## bare (0001) surface of α-Al$_2$O$_3$, ordered monolayer of the phosphonic acid C11H23O3P (R-PO(OH)2 → RPO3H* + H*, R = undec-10-enyl, H* on a surface anion), packing density 2.56 molecules/nm², 1 per supercell
optB88-vdW on rev-vdW-DF2 geometries results
remark: this kind of calculation missed its lab check; such changes were mostly too negative; protons moved, so the layer isn't quite the equation's product; includes a rearrangement of the surface
work function change upon coating (vacuum level shift, no band bending): -0.28 eV

## uncoated TiN(100) substrate, ordered monolayer of the carboxylic acid C13H26O2 (R-COOH → RCOO* + ½ H2, R = dodecyl), packing density 4.48 molecules/nm², 2 per supercell
optB88-vdW on rev-vdW-DF2 geometries results
remark: this kind of calculation missed its lab check; such changes were mostly too negative; noisy by about 0.05 eV
ΔΦ: 0.13 eV

## bare monoclinic HfO$_2$(001) substrate, ordered monolayer of the phosphonic acid C2H7O3P (R-PO(OH)2 → RPO3H* + H*, R = ethyl, H* on a surface anion), packing density 3.79 molecules/nm², 1 per supercell
r2SCAN+rVV10 on rev-vdW-DF2 geometries results
remark: this kind of calculation missed its lab check; such changes were mostly too negative
work function change upon coating (vacuum level shift, no band bending): -1.64 eV

## clean cobalt (0001) surface, ordered monolayer of the phosphonic acid C2H7O3P (R-PO(OH)2 → RPO3H* + ½ H2, R = ethyl), packing density 3.17 molecules/nm², 1 per supercell
rev-vdW-DF2 results
remark: this kind of calculation missed its lab check; such changes were mostly too negative
ΔΦ: -1.53 eV

## clean (101) facet of anatase-phase TiO$_2$, ordered monolayer of the carboxylic acid C7H6O2 (R-COOH → RCOO* + H*, R = phenyl, H* on a surface anion), packing density 2.58 molecules/nm², 1 per supercell
BEEF-vdW on rev-vdW-DF2 geometries results
remark: this kind of calculation missed its lab check; such changes were mostly too negative
work function change upon coating (vacuum level shift, no band bending): -1.40 eV

## clean ruthenium (0001) surface, ordered monolayer of the alkyne C14H26 (R-C≡CH → RCC* + ½ H2, R = dodecyl), packing density 4.54 molecules/nm², 2 per supercell
optB88-vdW on rev-vdW-DF2 geometries results
remark: this kind of calculation missed its lab check; such changes were mostly too negative; noisy by about 0.05 eV
ΔΦ: -1.38 eV

## clean copper (111) surface, ordered monolayer of the carboxylic acid C3H6O2 (R-COOH → RCOO* + ½ H2, R = ethyl), packing density 5.21 molecules/nm², 2 per supercell
optB88-vdW on rev-vdW-DF2 geometries results
remark: this kind of calculation missed its lab check; such changes were mostly too negative; noisy by about 0.05 eV
ΔΦ: -0.98 eV

## bare monoclinic WO$_3$(001) substrate, ordered monolayer of the alcohol C8H18O (R-OH → RO* + H*, R = octyl, H* on a surface anion), packing density 1.84 molecules/nm², 1 per supercell
BEEF-vdW on rev-vdW-DF2 geometries results
remark: this kind of calculation missed its lab check; such changes were mostly too negative; protons moved, so the layer isn't quite the equation's product
work function change upon coating (vacuum level shift, no band bending): -1.14 eV

## clean molybdenum (110) surface, ordered monolayer of the thiol C12H23F3S (R-SH → RS* + ½ H2, R = 12,12,12-trifluorododecyl), packing density 4.09 molecules/nm², 2 per supercell
BEEF-vdW on rev-vdW-DF2 geometries results
remark: this kind of calculation missed its lab check; such changes were mostly too negative
ΔΦ: -0.46 eV

## clean tungsten (110) surface, ordered monolayer of the thiol C12H26S (R-SH → RS* + ½ H2, R = dodecyl), packing density 3.54 molecules/nm², 1 per supercell
BEEF-vdW on rev-vdW-DF2 geometries results
remark: this kind of calculation missed its lab check; such changes were mostly too negative
ΔΦ: -1.67 eV

## clean silver (111) surface, ordered monolayer of the phosphonic acid C4H11O3P (R-PO(OH)2 → RPO3H* + ½ H2, R = butyl), packing density 4.63 molecules/nm², 1 per supercell
BEEF-vdW on rev-vdW-DF2 geometries results
remark: this kind of calculation missed its lab check; such changes were mostly too negative
ΔΦ: -0.56 eV

## bare monoclinic ZrO$_2$($\bar{1}$11) substrate, ordered monolayer of the alcohol C12H26O (R-OH → RO* + H*, R = dodecyl, H* on a surface anion), packing density 4.51 molecules/nm², 2 per supercell
r2SCAN+rVV10 on rev-vdW-DF2 geometries results
remark: this kind of calculation missed its lab check; such changes were mostly too negative; protons moved, so the layer isn't quite the equation's product
work function change upon coating (vacuum level shift, no band bending): -1.43 eV